Simulation summary

| crystal | case | functional | min. Ru-Ir interatomic distance, d_min [Å] | net Bader charge of the Ru solute atom [e] | grain boundary expansion relative to the clean boundary, measured along the boundary normal [Å] |
|---|---|---|---|---|---|
| Ru at the Σ5(001) twist GB in fcc Ir | replacing Ir, 1.35 solute atoms per nm² | DFT-r2SCAN | 2.64 | 0.40 | -0.01 |